Calculated properties

With PBE, we obtain for an Ag$_{2}$Pd(001) slab in Immm (17.3 Å film) a surface energy per unit area of 1.0 J m⁻².
Calculations on an AgInTe$_{2}$(100) slab in P-42$_{1}$m (14.7 Å film) with PBEsol (remark: doubtful: it includes the strain energy of another functional's geometry) yield a surface energy per unit area of 0.2 J m⁻².
With WC, we obtain for a Ni$_{2}$KSe$_{2}$(100) slab in I4/mmm (3.9 Å film) a surface energy per unit area of 0.5 J m⁻².
With PET-OMAD-S (machine-learned potential), we obtain for a t-tellurium(10-11) slab (9.5 Å film) a surface energy per unit area of 0.1 J m⁻².
With LDA, we obtain for an AlInSb$_{2}$(11-20) slab in P3m1 (4.5 Å film) (remark: doubtful: it includes the strain energy of another functional's geometry) a surface energy per unit area of 0.5 J m⁻².
Calculations on the (100) surface of Pb5Se4Te in C2/m (12.6 Å film) with optB86b-vdW (remark: doubtful: it includes the strain energy of another functional's geometry) yield a surface energy per unit area of 0.6 J m⁻².
Calculations on a B-tantalum(V) oxide(001) slab (8.0 Å film) with r2SCAN yield a surface energy per unit area of 1.7 J m⁻².
Calculations on the (11-20) surface of ScCu2GaO4 in P-3m1 (6.2 Å film) with MACE-MPA-0 (machine-learned potential) yield a surface energy per unit area of 0.8 J m⁻².
With LDA, we obtain for the (110) surface of Pb6S3SeTe2 in P2/m (7.6 Å film) (remark: doubtful: it includes the strain energy of another functional's geometry) a surface energy per unit area of 0.6 J m⁻².
With PBEsol, we obtain for a NbTaP$_{2}$(11-20) slab in P-6m2 (6.6 Å film) a surface energy per unit area of 2.7 J m⁻².
Calculations on a K$_{2}$ClI(11-20) slab in R-3m (6.8 Å film) with WC yield a surface energy per unit area of 0.3 J m⁻².
Calculations on a rutile-type chromium(IV) oxide(001) slab (5.8 Å film) with PBE yield a surface energy per unit area of 1.1 J m⁻².
With PBEsol, we obtain for a CoFe$_{2}$V(110) slab in P4/mmm (4.0 Å film) (remark: doubtful) a surface energy per unit area of 2.6 J m⁻².
Calculations on a Zn$_{2}$STe(11-20) slab in R3m (6.1 Å film) with SevenNet-l3i5 (machine-learned potential) yield a surface energy per unit area of 0.2 J m⁻².
Calculations on a copper(110) slab (5.0 Å film) with PBEsol yield a surface energy per unit area of 1.9 J m⁻². In the lab, Cu (Fm-3m) shows a mean surface energy of 1.65 J/m² (solid-vapor).
Calculations on the (110) surface of V2W3 in C2/m (12.3 Å film) with PET-OMat-S (machine-learned potential) yield a surface energy per unit area of 3.2 J m⁻².